* Ge(100)-(2×1) with one SH and one H on each dimer, all SH on the same side of the dimer row, etch step (*Ge)2(*GeH)Ge(SH) + H2O(g) → (*Ge)2Ge(OH)(SH) + *GeH2 (H2O breaking the Ge-Ge dimer bond), site Ge starting with bonds to S at 2.26 Å and to Ge at 2.45, 2.46, 2.50 Å, 1.28 nm² cell: transition-state theory on r2SCAN+rVV10 (remark: this method missed its lab check on barriers) log10 of the reaction rate per free site (s⁻¹) from the gas at 1 Torr and 25 °C -13.5, log10 of the reaction rate per free site (s⁻¹) from the gas at 1 Torr and 250 °C -6.9, log10 of the reaction rate per free site (s⁻¹) from the gas at 1 Torr and 600 °C -3.3, lg(k/s⁻¹) at 25 °C, reactant already adsorbed -9.5, lg(k/s⁻¹) at 250 °C, reactant already adsorbed -0.5, lg(k/s⁻¹) at 600 °C, reactant already adsorbed 4.3
* α-cristobalite SiO2(101) with 4.9 single silanols per nm², etch step (*O)2SiCl2 + HCl(g) → (*O)SiCl3 + *OH (HCl breaking the Si-O back bond; once the site has reacted with 1 HCl), 1.63 nm² cell: transition-state theory on HSE06-D3(BJ)//r2SCAN+rVV10 with a CCSD(T) cluster correction (remark: r2SCAN+rVV10 missed its lab check on barriers) log10 of the reaction rate per free site in s⁻¹ from the gas phase at 1 Torr and 25 °C -26.1, log10 of the reaction rate per free site in s⁻¹ from the gas phase at 1 Torr and 250 °C -14.1, log10 of the reaction rate per free site in s⁻¹ from the gas phase at 1 Torr and 600 °C -7.6, log10 of the rate constant in s⁻¹ for passage from the adsorbed state through the TS at 25 °C -22.6, log10 of the rate constant in s⁻¹ for passage from the adsorbed state through the TS at 250 °C -7.8, log10 of the rate constant in s⁻¹ for passage from the adsorbed state through the TS at 600 °C 0.1
* Si(110), with one H on each top Si atom, etch step (*Si)(*SiH)2Si• + COF2(g) → (*Si)(*SiH)2SiF + COF(g) (the dangling bond taking F from COF2), 1.25 nm² cell: transition-state theory on HSE06-D3(BJ)//r2SCAN+rVV10 with a ωB97M-V cluster correction (remark: r2SCAN+rVV10 missed its lab check on barriers; semilocal DFT tends to lower or remove radicals' barriers) log10 of the reaction rate per free site in s⁻¹ from the gas phase at 1 Torr and 25 °C -20.0, log10 of the reaction rate per free site in s⁻¹ from the gas phase at 1 Torr and 250 °C -10.2, log10 of the reaction rate per free site in s⁻¹ from the gas phase at 1 Torr and 600 °C -4.8, log10 of the rate constant in s⁻¹ for passage from the adsorbed state through the TS at 25 °C -11.8, log10 of the rate constant in s⁻¹ for passage from the adsorbed state through the TS at 250 °C -1.3